Simulation summary

Compound	Symmetry	Case	Method	Remark	Result
SnZnSe2	-	atomically thin sheet, in-plane ε_xx = ε_yy = +1.2%	PET-MAD-S 1.6 (machine-learned potential)	-	energy relative to the unstrained structure 2.657 meV/atom; average in-plane stress (tensile positive) 0.997 N/m
C8H8O2Te2	P-1, triclinic	(001)-plane biaxial strain: +1%, cell clamped out of plane	r2SCAN+D3(BJ)-ATM	-	energy relative to the unstrained structure 0.168 meV/atom; avg. in-plane stress (+ = tension) 0.236 GPa
Al3GaO4	C2	+2% biaxial strain in the (001) plane	PET-OMat-S (machine-learned potential)	-	energy relative to the unstrained structure 9.271 meV/atom; avg. in-plane stress (+ = tension) 5.344 GPa
GaVO4	Cmcm, orthorhombic	under uniaxial strain of +1.5% in the [100] direction	PET-OMat-S+D3(BJ) (machine-learned potential)	-	energy relative to the unstrained structure 1.600 meV/atom; uniaxial stress (tension positive) 3.175 GPa
Ta4RhFe3	P4/mmm	+2.25% shear strain between [100] and [001]	HSE06	doubtful	energy relative to the unstrained structure -3.897 meV/atom; shear component of the stress tensor -0.553 GPa
SiO2	Cc, monoclinic	(001)-plane biaxial strain: +1.5%, cell clamped out of plane	r2SCAN	-	energy relative to the unstrained structure 1.034 meV/atom; avg. in-plane stress (+ = tension) 1.169 GPa
Ba2SrI6	P-62m, hexagonal	under uniaxial strain of +0.8% in the [11-20] direction	PBEsol	-	energy relative to the unstrained structure 0.196 meV/atom; uniaxial stress (tension positive) 0.212 GPa
Zr2CoGe	P21/m, monoclinic	under biaxial strain of -0.5% in the (010) plane	PET-OMat-S (machine-learned potential)	-	energy relative to the unstrained structure 0.366 meV/atom; avg. in-plane stress (+ = tension) -0.683 GPa
Cs2PbZn2S4	C2/m, monoclinic	under biaxial strain of -0.8% in the (001) plane	PET-OMat-S (machine-learned potential)	-	energy relative to the unstrained structure 0.695 meV/atom; avg. in-plane stress (+ = tension) -0.479 GPa
V2GaC	P63/mmc	+1% biaxial strain in the (0001) plane	CHGNet 0.3.0 (machine-learned potential)	-	energy relative to the unstrained structure 1.010 meV/atom; avg. in-plane stress (+ = tension) 1.256 GPa
VTe2	P63mc, hexagonal	(0001)-plane biaxial strain: +2.25%, cell clamped out of plane	r2SCAN+rVV10	doubtful	energy relative to the unstrained structure 7.489 meV/atom; avg. in-plane stress (+ = tension) 1.945 GPa
Sr5Ag	P4/mmm, tetragonal	(100)-plane biaxial strain: +2%, cell clamped out of plane	PET-MAD-S 1.6 (machine-learned potential)	-	energy relative to the unstrained structure 4.755 meV/atom; avg. in-plane stress (+ = tension) 0.794 GPa